1. Al2SiO5 with an amorphous structure, reaction Si-O + HCl → Si-Cl + H-O of one molecule with one Si-O bond, for one 1.6 Å Si–O bond chosen for a low-energy transition state, attacked Si bonded to 4 O, leaving O bonded to 1 Si and 1 Al with a bond angle of 115°: PBE0-D3(BJ) on r2SCAN+rVV10 geometries (remark: a learned potential made the glass; the molecule falls apart with no barrier; the attacked bond doesn't fully break) calculated gap of the cell at Γ (in the product) 6.48 eV